Computed values

Calculations on cubic yttrium tantalum nitride (YTa₃N₆) (space group Ia-3) with DFT-r2SCAN yield a shear modulus of elasticity of 95 GPa and a Young's modulus of 248 GPa.